Computed values

HSE06 hybrid DFT predicts that a Si dangling bond (backed by three N) with added H near the interface of Si3N4 on the polar faces of Al0.25Ga0.75N (5.1 Å into the amorphous Si3N4 from interface 2, the N face, (000-1), of Al0.25Ga0.75N against Si3N4) (remark: one site in one model; a lower structure may be missing; the defect moves or rebonds away from this site; not checked against measurements) has a binding energy of H relative to an interstitial H 5.7 Å into the amorphous Si3N4, E_F at the conduction-band minimum of Al0.25Ga0.75N (positive = bound) of 0.46 eV.